crystal	system	method	shortest C–Co bond length between adsorbate and surface [angstrom]	shortest C–Al bond length between adsorbate and surface [angstrom]	longest carbon-carbon bond length in the adsorbate [angstrom]	length of the C–H bond in the adsorbed state [angstrom]
CHCCHCC on Al/Co-terminated CoAl(110) with 3.3 preadsorbed I atoms/nm²	in-plane cell area 0.91 nm²	rev-vdW-DF2	1.84	2.14	1.44	1.10